DFT results

PBEsol predicts that the (110) surface of Rb2CoO3 [Cmce] (7.8 Å film) (remark: not the ground state) has a VBM depth below vacuum of 3.3 eV.
MS-PBEl gives a sheet of SnZnS2 [Cm] (2 layers) (remark: doubtful) a VBM depth below vacuum of 5.9 eV.
HSE06 predicts that the (100) surface of GaAl3BAs5 [Imm2] (3.9 Å film) has a computed direct band gap of 2.093 eV.
HISS predicts that the (11-20) Cd3MgSTe3 surface [R3m, No. 160] (4.5 Å film) has a computed electronic band gap of 3.4 eV.